Calculated properties

Q: What does HSE06-D3(BJ)//r²SCAN+rVV10 give for the reaction AsH3(g) + H* → AsH2* + H2(g) (exchange with a surface group; the two bonds swap partners) at a surface Si atom on Si(111) with hydrogen termination (1.15 nm² surface cell) (remark: not checked against measurements)?
A: The adsorption energy before reaction (negative if bound) is -0.23 eV, the reaction energy (from the separated reactants to the separated products) is -0.55 eV, the reaction energy (from the separated reactants to the adsorbed products, before desorption) is -0.61 eV and the desorption energy of the gaseous product is 0.06 eV.

Q: What does r²SCAN+rVV10 give for the etch step (*O)SiF3 + COF2(g) → *OCOF + SiF4(g) (COF2 breaking the last Si-O back bond; once the site has reacted with 1 HF) on SiO$_{2}$ (amorphous, F coverage 4.1 nm⁻²) (surface Si with pre-reaction bonds to F of 1.56, 1.57 and 1.57 Å and to O of 1.61 Å, of which the 1.61 Å one breaks, lateral cell area 1.45 nm²) (remark: not checked against measurements; one patch of a glass that a learned potential made; one site of one small amorphous model; the surface is metastable, as it has a lower form)?
A: The adsorption energy before reaction (negative if bound) is -0.29 eV, the reaction energy (from the separated reactants to the separated products) is -0.28 eV, the reaction energy (from the separated reactants to the separated products, at the best site found) is -0.41 eV, the reaction energy (from the separated reactants to the adsorbed products, before desorption) is -0.70 eV and the desorption energy of the gaseous product is 0.43 eV.